Computed values

HSE06+D3(BJ) gives trigonal Ge3Ga3Sb3SeS2 (P31m, No. 157) ([11-20] axis strained uniaxially by +1%) an atomic volume of 25.1 Å³/atom.
r2SCAN predicts that RaSrPd2O6 (P3m1) has an atomic volume of 15.1 Å³/atom.